Simulation summary

Compound, System, Functional, Remark, Result
Pca2_1 ZrO₂ (011) slab in vacuum (8 cation layers), "polar axis c, with 4 H2O taken up on each face and 1 × (H⁺ taken off on the positive face and H⁺ added on the negative face) per 38 Å² cell", r2SCAN+rVV10, not checked against measurements, "distance between cation planes 1 and 2, counting from the positively polarised side 1.663 angstrom; distance between cation planes 2 and 3, counting from the positively polarised side 1.854 angstrom; distance between cation planes 3 and 4, counting from the positively polarised side 1.773 angstrom; distance between cation planes 4 and 5, counting from the positively polarised side 1.801 angstrom; distance between cation planes 5 and 6, counting from the positively polarised side 1.789 angstrom; distance between cation planes 6 and 7, counting from the positively polarised side 1.806 angstrom"
Pca2_1 Hf₀.₅Zr₀.₅O₂ (111) slab in vacuum (5 cation layers), "polar axis c, Hf and Zr in alternate planes, with 4 H2O taken up on each face and 1 × (H⁺ taken off on the positive face and H⁺ added on the negative face) per 45 Å² cell", r2SCAN+rVV10, not checked against measurements, "distance between cation planes 1 and 2, counting from the positively polarised side 2.933 angstrom; distance between cation planes 2 and 3, counting from the positively polarised side 2.940 angstrom; distance between cation planes 3 and 4, counting from the positively polarised side 2.945 angstrom; distance between cation planes 4 and 5, counting from the positively polarised side 2.939 angstrom"